First-principles data

[transition-state theory on rev-vdW-DF2//r2SCAN+rVV10] amorphous SiO2 with 4.1 OH/nm², reaction O-H* + Mo(NtBu)2(NMe2)2 → O-Mo(NtBu)2(NMe2)* + HNMe2 (Mo(NtBu)2(NMe2)2 = bis(tert-butylimido)bis(dimethylamido)molybdenum) at a full inhibitor layer of bis(dimethylamino)dimethylsilane (bound by SiMe2(NMe2)2 + H* → SiC4H12N* + C2H7N; 2.1 per nm²), less one molecule per cell,, 1.45 nm² cell, gas at 10 Pa (remark: not checked against measurements; from a constrained structure, not a true saddle; one patch of a glass that a learned potential made; the reference layer relaxed to a lower form; the slab has a lower form; with estimated vibrations): log10 of the net rate per site in s⁻¹, ignoring competing reactions (150 °C) = -4.9, log10 of the net rate per site in s⁻¹, ignoring competing reactions (250 °C) = -5.5, log10 of the net rate per site in s⁻¹, ignoring competing reactions (350 °C) = -5.9
[transition-state theory on rev-vdW-DF2//r2SCAN+rVV10] Ru (0001), bare, reaction SiMe2Cl2 → C2H5Cl2Si* + H* (by C-H scission; SiMe2Cl2 = dichlorodimethylsilane), 1.01 nm² cell, gas at 10 Pa (remark: this method missed its lab check on sticking probabilities; assumes that the H is carried off): log10 of the net rate per site in s⁻¹, ignoring competing reactions (150 °C) = 2.5, log10 of the net rate per site in s⁻¹, ignoring competing reactions (250 °C) = 2.0, log10 of the net rate per site in s⁻¹, ignoring competing reactions (350 °C) = 1.6, log10 of the net rate per site in s⁻¹, ignoring competing reactions (450 °C) = 1.4
[transition-state theory on rev-vdW-DF2//r2SCAN+rVV10] amorphous Al2O3 with 7.2 OH/nm², reaction O-H* + Mo(PhEt)2 → O-Mo(PhEt)(PhEt·H)* (Mo(PhEt)2 = bis(ethylbenzene)molybdenum), 2.22 nm² cell, gas at 10 Pa (remark: this method missed its lab check on sticking probabilities; a lower path may exist; one patch of a glass that a learned potential made; other bonds change too; the product can fall back, so it assumes a further step that takes 1 s; the slab has a lower form): log10 of the net rate per site in s⁻¹, ignoring competing reactions (150 °C) = -8.6, log10 of the net rate per site in s⁻¹, ignoring competing reactions (250 °C) = -10.0, log10 of the net rate per site in s⁻¹, ignoring competing reactions (350 °C) = -11.0, log10 of the net rate per site in s⁻¹, ignoring competing reactions (450 °C) = -11.7
[transition-state theory on r2SCAN+rVV10] bare W(110), reaction MoCl5 → MoCl4* + Cl* at a full inhibitor layer of 1,2-ethanedithiol (bound by ethanedithiol → C2H4* + 2 S* + H2; 2.0 per nm²), 1.48 nm² cell, gas at 10 Pa (remark: not checked against measurements; from a constrained structure, not a true saddle; the inhibitors move aside, over an unknown barrier; with estimated vibrations): log10 of the net rate per site in s⁻¹, ignoring competing reactions (250 °C) = 4.1, log10 of the net rate per site in s⁻¹, ignoring competing reactions (400 °C) = 4.1, log10 of the net rate per site in s⁻¹, ignoring competing reactions (550 °C) = 3.8
[transition-state theory on rev-vdW-DF2//r2SCAN+rVV10] amorphous HfO2 with 6.7 OH/nm², reaction O-[C4H12NSi]* + HfCp2Cl2 → O-Hf(C5H5)2Cl* + [C4H12NSi]Cl (HfCp2Cl2 = dichlorobis(cyclopentadienyl)hafnium) at a full inhibitor layer of bis(dimethylamino)dimethylsilane (bound by SiMe2(NMe2)2 + H* → SiC4H12N* + C2H7N; 1.7 per nm²), 1.19 nm² cell, gas at 10 Pa (remark: not checked against measurements; from a constrained structure, not a true saddle; one patch of a glass that a learned potential made; the final products' energy is unknown; with estimated vibrations): log10 of the net rate per site in s⁻¹, ignoring competing reactions (150 °C) = -38.1, log10 of the net rate per site in s⁻¹, ignoring competing reactions (250 °C) = -30.9, log10 of the net rate per site in s⁻¹, ignoring competing reactions (350 °C) = -26.0
[transition-state theory on optB88-vdW//r2SCAN+rVV10] amorphous Si3N4 with 4.3 NH2 and 4.3 NH per nm², reaction ethanedithiol → C2H5S2* + H* (by S-H scission, opening one of the surface's Si-N bonds; ethanedithiol = 1,2-ethanedithiol), 1.16 nm² cell, gas at 10 Pa (remark: r2SCAN+rVV10 missed its lab check on sticking probabilities; a lower path may exist; its edge-sharing tetrahedra may be unusually reactive; one patch of a glass that a learned potential made; the product can fall back, so it assumes a further step that takes 1 s; the slab has a lower form; with estimated vibrations): log10 of the net rate per site in s⁻¹, ignoring competing reactions (150 °C) = -6.1, log10 of the net rate per site in s⁻¹, ignoring competing reactions (250 °C) = -7.7, log10 of the net rate per site in s⁻¹, ignoring competing reactions (350 °C) = -8.8, log10 of the net rate per site in s⁻¹, ignoring competing reactions (450 °C) = -9.6
[transition-state theory on rev-vdW-DF2//r2SCAN+rVV10] Mo (110), bare, reaction [O]* + Mo(CO)6 → [O]Mo(CO)5* + CO at a full inhibitor layer of butanoic acid (bound by nPrCOOH → C4H7O* + O* + ½ H2; 3.9 per nm²), less one molecule per cell,, 1.54 nm² cell, gas at 10 Pa (remark: not checked against measurements; from a constrained structure, not a true saddle; other bonds change too; with estimated vibrations): log10 of the net rate per site in s⁻¹, ignoring competing reactions (150 °C) = -6.9, log10 of the net rate per site in s⁻¹, ignoring competing reactions (250 °C) = -6.3, log10 of the net rate per site in s⁻¹, ignoring competing reactions (350 °C) = -5.8
[transition-state theory on r2SCAN+rVV10] bare Cu(111), reaction SiH2I2 → SiH2I* + I* at a full inhibitor layer of aniline (bound by aniline → C6H6N* + ½ H2; 5.4 per nm²), less one molecule per cell,, 1.48 nm² cell, gas at 10 Pa (remark: not checked against measurements; from a constrained structure, not a true saddle; the product can fall back, so it assumes a further step that takes 1 s; the top may be a constrained point on the way into the layer; with estimated vibrations): log10 of the net rate per site in s⁻¹, ignoring competing reactions (250 °C) = -8.0, log10 of the net rate per site in s⁻¹, ignoring competing reactions (400 °C) = -9.0, log10 of the net rate per site in s⁻¹, ignoring competing reactions (550 °C) = -9.5